| formula | case | functional | a$_{iso}$(¹⁷O) [MHz] | anisotropic part b of the ¹⁷O hyperfine interaction (A∥ = a$_{iso}$ + 2b) [MHz] | oxygen-17 quadrupole coupling constant (QCC) [MHz] | ∫(ρ↑ − ρ↓) dV over the atom's Voronoi cell [electrons] |
|---|---|---|---|---|---|---|
| zincite (zinc oxide) | silver replacing zinc complexed with nitrogen replacing oxygen (Ag$_{Zn}$–N$_{O}$), charge +2, spin 1, about Cs symmetry, nucleus: O with 1 N at 1.26 Å and 2 Zn at 2.11 Å, 1.26 Å from the atom with the most spin | PBEsol on HSE06 geometries | -8.54 | 18.5 | -7.32 | 0.413 |